Computed values

SnS2, sheet, on the lattice of WS2 by WC -> calculated E$_{g}$ 0.0 eV
Hf1 N3 Ti1 V1 (P3m1, No. 156), (10-10)-plane biaxial strain: +0.8% by r2SCAN meta-GGA -> atomic volume 10 Å3/atom
Ge1 Te1 (P6$_{3}$/mmc, No. 194) by r2SCAN meta-GGA (remark: doubtful) -> N(E) within ~0.2 eV of E$_{F}$ 0.116 states/eV per atom
C5 Nb2 Ta1 W3 (Cm, No. 8), (010)-plane biaxial strain: -2% by r2SCAN meta-GGA -> N(E) within ~0.4 eV of E$_{F}$ 0.363 states/eV per atom, strain energy 17.18 meV atom⁻¹, avg. in-plane stress (+ = tension) -12.09 GPa
Ti2SSe2Te (P3m1) by PBE+D3(BJ) -> density 5.334 g/cm3, average nearest-neighbor distance ⟨d$_{NN}$⟩ 2.546 Å, unit cell dimension a 3.434 Å, c-axis length 12.60 Å, ⟨d⟩ from the Ti site to its 6 NNs 2.584 Å
Fe3 Si1 Sn1 (R3m, No. 160), +2% biaxial strain parallel to (0001), zero out-of-plane strain by PET-OMat-S (machine-learned potential) -> strain energy 10.39 meV atom⁻¹, avg. in-plane stress (+ = tension) 5.438 GPa
Zr5Sn3Se (P63/mcm), +1.6% biaxial strain in the (0001) plane, other dimensions held by DFT (PBEsol) -> N(E) within ~0.4 eV of E$_{F}$ 0.492 states/eV per atom, strain energy 10.11 meV atom⁻¹, avg. in-plane stress (+ = tension) 4.668 GPa
Br2 Cu2 Te1 (Pmmm, No. 47) by DFT-LDA -> atomic volume 27 Å3/atom
Ba1 Pb1 S2 (R-3m, No. 166), under uniaxial strain of -3% in the [11-20] direction by PET-OMAD-S (machine-learned potential) -> strain energy 4.073 meV atom⁻¹, stress along the uniaxial loading direction (positive for tension) -1.476 GPa
Cd2STe (P-4m2) by HSE06@PBE -> calculated min. direct gap 1.165 eV
TiO2(B) (C2/m) by r2SCAN meta-GGA -> ⟨d⟩ from the Ti site to its 6 NNs 1.979 Å
N2 Nb1 Ta1 (C2, No. 5), -3.6% [100] uniaxial strain, lateral dimensions fixed by DFT-LDA (remark: doubtful: the gap is so narrow that the bands may be inverted) -> reciprocal of the direction-averaged inverse hole effective mass 0.738 m0